Compound  Symmetry  System  Method  Remark  Result
RhSbF₈  C2/m  -  r2SCAN+rVV10  -  density 4.17 g/cm³; energy above competing phases 37 meV/atom; cohesive energy 3.73 eV/atom
Pt₂AcSi₂(201) surface  P4/nmm  -  DFT-r2SCAN  -  surface energy 1.1 J/m²
{Lu12}[Al8](Al6Ga6)O48:Ce  -  -  VASP (LDA)  -  lattice constant of the host 11.805 Å; emission energy 2.670 eV
GeO₂–SnO₂ alloy (40% SnO₂) doped with N to 10^18.3 cm⁻³ and grown at 700 °C, anion share 0.9 and a hydrogen partial pressure of 10^−0.5 bar  -  -  Ours   (r2SCAN)  hydrogen from H2 or its compound with the anion, whichever gives it the lower chemical potential  Fermi level at 300 K 1.43 eV; acceptor level 1.48 eV; supersaturation 2.92 eV
Sn in Al30Ga16B2N48 at +1% strain  -  -  HSE (32% exact exchange) with Kumagai-Oba charge correction  -  (+/−) depth 0.207 eV; correlation energy U -0.0274 eV
Zr₃YN₅  Cm  compare: mixture  DFT-PBE  -  volume in PBE 14.01 Å³ per atom; formation energy in PBE -1.575 eV per atom
VAg₃Te₄  P4̄3m  -  r2SCAN+rVV10  -  net magnetic moment 0.0 μB per atom
RbVO₄H₂  Fdd2  -  DD-r2SCANH with spin-orbit coupling  -  computed band gap 7.9 eV
Pd₂Y₅Sb  I4/mcm  -  DFT-r2SCAN  -  formation energy -0.8 eV per atom
Sr₃AsN(100) surface  Pnma  -  r2SCAN+rVV10  -  surface energy 0.8 J/m²
Co₂ThGeSi(001) surface  I4mm  -  RPBE  -  adsorption energy of N by RPBE -1.27 eV
Ti₂Zr₃Si₃  P6₃/mcm  -  DFT-r2SCAN  -  formation energy -0.9 eV per atom
Na2Cd3Cl8  R-3m  -  r2SCAN+rVV10  -  formation energy -1.6 eV per atom
OsTc₄TiN₂(101̄3) surface  P6̄m2  -  DFT-r2SCAN  -  surface energy 3.0 J/m²
ClV⁺ in 3C-SiC with side Sn and back Ge at (+0.3, +2, −2)% strain  -  -  PBE spin-spin tensor  -  zero-field splitting D 1527 MHz
tin in germanium (001) strained by −2% and exposed to chlorine at Δμ = −0.2 eV  -  -  VASP (PBE)  -  clearing potential -0.689 eV; mean surface stress -0.0194 N/m; distance to a phase boundary 0.42 eV; segregation energy -0.261 eV
CaHPO₄  Cc  -  r2SCAN+U, scaled to measurement  -  energy of Mn²⁺'s emission from r2SCAN+U 2.44 eV
KLaF4  P4/mmm  -  DFT-r2SCAN  -  formation energy -4.0 eV per atom
Ni2Ir3Pt2Be2  I4/mmm  -  DFT-PBE  -  largest atomic moment 0.65 μB; magnetisation 0.00 T; size of the spin polarisation at Fermi level 0.0 %; lead of parallel spins over the best other order -15 meV per magnetic atom
LaLiSiS₄  Ama2  -  r2SCAN+rVV10  -  density 3.30 g/cm³; energy above competing phases -20 meV/atom; cohesive energy 4.93 eV/atom
SnCs₂O₂(102̄) surface  P2₁/c  -  r2SCAN+rVV10  -  surface energy 0.2 J/m²
PrAlH6  R-3m  interstitial H  r2SCAN, against HSE06's band edges  4f levels left out  defect's deepest level, from the nearer band edge 0.56 eV; defect's donor level, below the conduction-band bottom 0.56 eV; interstitial hydrogen's acceptor level above the valence-band top 2.56 eV
SnLi₂Na₄O₅  I4mm  -  DFT-HSE06  -  computed least direct gap 4.08 eV
RhBa₂  Cmcm  -  DFT-PBE  -  volume 41 Å³ per atom
Heusler SnZrRu₂(110) surface  -  -  DFT-r2SCAN  -  surface energy 2.1 J/m²
PtLi  P6̄m2  -  DFT-PBE  -  density 12.03 g/cm³; energy above competing phases -121 meV/atom; cohesive energy 4.19 eV/atom; states at Fermi level 0.31 per eV per atom
U₂Ag₂O₇  Imma  -  DFT-r2SCAN  -  volume 16 Å³ per atom
CH3Si[N(CH3)2]3 at T = 350 °C  -  -  Ours   (PBE-D3)  -  saddle energy on oxide 0.34 eV; reaction energy on oxide -0.74 eV; log10 of the slower surface's coated share -5.90
CsLa2Au3Ge3  P-6m2  (0001) surface, another cut  DFT-PBE  -  surface energy 0.5 J/m²
Rh₃MgTe₆  P3̄1m  -  DFT-r2SCAN  -  volume 25 Å³ per atom
SnZrBr₆  P312  -  DFT-HSE06  -  computed least direct gap 2.91 eV
Al₄CON₂  I4̄  -  DFT-HSE06  -  formation energy -1.4 eV per atom